Computed values

- spinel FeV<sub>2</sub>O<sub>4</sub>: r2SCAN+U formation energy -2.25 eV per atom
- Zn2Si2SbAs3 (C2): HSE06 formation energy -0.19 eV per atom